YGdV$_{2}$O$_{6}$ (space group P4/mmm), fixed LaGdV$_{2}$O$_{6}$ cell
functional: DFT-PBE
remark: doubtful
degree of spin polarisation around E$_{F}$: -29.50 %

Hf$_{2}$ZrSSe$_{5}$ (space group P3m1), biaxially strained by +0.8% in the (0001) plane
functional: PBE+D3(BJ)
remark: without LO-TO splitting
top zone-centre optical mode: 308 cm^-1

HfSSe (space group P2/m)
functional: optB88-vdW
atomic volume: 23.8 Å³ per atom

Ge$_{2}$N$_{2}$O (space group Imm2), uniaxially strained by +3% along [010]
functional: PET-MAD-S 1.6 (machine-learned potential)
energy difference ΔE with respect to the unstrained lattice: 6.254 meV per atom
uniaxial normal stress (compression negative): 4.848 GPa

TiSi$_{2}$C$_{2}$Sn (space group P3m1)
functional: DFT-PBEsol
theoretical density: 4.556 g/cm3
mean nearest-neighbor separation: 2.087 angstrom
lattice constant a: 3.208 angstrom
lattice constant c: 20.18 angstrom
mean bond length between the Ti site and its 4 nearest neighbours: 2.660 angstrom

Mn3Ni3Sn2 (space group P4mm)
functional: PET-OMat-S (machine-learned potential)
elastic stiffness constant C$_{44}$: 82.88 GPa

RuIn$_{2}$ (space group Fddd)
functional: DFT-PBEsol
Debye temperature from elastic constants: 293.1 K

Pt$_{3}$PdSi$_{4}$ (space group Pm)
functional: SevenNet-0 (machine-learned potential)
formation enthalpy: -0.64 eV atom⁻¹